Computed values

## Hf3ZrS3Se5 (P3m1), Bi substituting for Hf (site 3 of 3), 1 in 9
LDA results
remark: doubtful
net spin moment of the cell: 0.000 μB
largest spin moment on one atom: 0.000 μB